Calculations on a B interstitial defect (B$_\text{i}$) in AlN (+3 charge state, 1 × 10²⁰ defects per cm³, excluding phonon scattering by free carriers) with PBEsol (partly with r2SCAN force constants) + T-matrix and Boltzmann transport (remark: the same calculation in r2SCAN missed its lab check on dopants that give free carriers; the defect's scattering is probably a little low; from a small supercell, whose images affect the defect strongly) yield a 300 K lattice thermal conductivity k$_{⊥c}$ of 119 W/m·K and a phonon thermal conductivity parallel to the c-axis at T = 300 K of 117 W/m·K.